DFT results

When HfRh5 [Cmmm] (+1% biaxial strain in the (001) plane) is calculated with r2SCAN meta-GGA, the volume per atom is 14.8 Å3/atom. We ran DFT-LDA on TiS2 [P4_2/nmc] and found that its Hill-averaged shear modulus GH is 12.86 GPa, its Young's modulus (Voigt–Reuss–Hill average) is 33.46 GPa, its elastic stiffness c11 is 72.31 GPa, its elastic stiffness c12 is 11.44 GPa and its elastic stiffness c13 is 14.82 GPa. We ran optPBE-vdW on TiNiPt2AlGa [Amm2] (remark: doubtful: it includes the strain energy of another functional's geometry) and found that its total energy with respect to the Pmm2 configuration with 0% unlike-atom pairs is 5.683 meV atom⁻¹. We ran PET-OMAD-S+D3(BJ) (machine-learned potential) on Ga2SbP [Pmc2_1] and found that its volume per atom is 23.1 Å3/atom. When CaNiSi2 [P6_3/mmc] is calculated with HISS, the calculated electronic band gap is 0.00 eV. We ran HSE06 hybrid DFT on Th4N2Sb2SO [C222] and found that its calculated electronic band gap is 0.78 eV. We ran TASK on RbAlS2 [Immm] and found that its me* is 0.71 mₑ. When SnCd3SeTe3 [Amm2] is calculated with DFT (PBEsol), the volume per atom is 31.3 Å3/atom. When Sc3RuIr2Pb3 [P-62m] is calculated with PET-OMAD-S (machine-learned potential), the wavenumber of the lowest-lying optical phonon at the Brillouin zone centre (negative if imaginary) is 56.48 cm⁻¹. We ran DFT (PBEsol) on a sheet of Cd4Se3Te and found that its average nearest-neighbour interatomic distance is 2.759 Å, its height difference Δz between the highest and lowest atoms is 3.513 Å, its a-axis length is 3.906 Å, its cell length b is 7.827 Å and its mean distance between the Cd site and its first-shell neighbors is 2.794 Å. When C6H4ClNO [P2_1] (at 1 GPa) is calculated with r2SCAN+D4 (remark: doubtful), the directionally averaged hole effective mass (harmonic mean) is 5.607 mₑ. We ran r2SCAN meta-GGA on Rb3Ag3As2 [R-3m] and found that its theoretical density is 5.026 g/cc, its average nearest-neighbour interatomic distance is 2.952 Å, its a-axis length is 6.192 Å, its lattice parameter c is 21.78 Å and its mean distance between the Rb site and its first-shell neighbors is 3.826 Å.